Calculated properties

1. Y$_5$ScCu$_4$ (P4/mmm), neutral scandium antisite on the copper site ($\mathrm{Sc_{Cu}}$) (site 1 of 2), 40-atom cell: LDA density of states within about 0.4 eV of the Fermi level 1.074 states/eV per atom
2. silver tetraiodozincate (Pmn2$_1$), bismuth-on-zinc substitution ($\mathrm{Bi_{Zn}}$), 1 in 4: PBEsol substitution energy 1.7 eV
3. ZrTiGe2O8 (Cmm2): PBEsol volume 10 Å³ per atom
4. Pt$_2$Cu$_5$ (C2/c): r2SCAN shortest distance between two atoms 2.507 Å